Simulation summary

Task: estimate the r²SCAN result for the Si(In) defect (site 2 of 3) in Ag3CuIn4Te8 (space group P-4, no. 81) (substituted fraction x = 1/8).
Answer: lattice parameter a 6.420 Å, c-axis length 12.74 Å, ⟨d⟩ from the doped site to its 4 NNs 2.679 Å and ΔV_atom/V_atom -0.876 %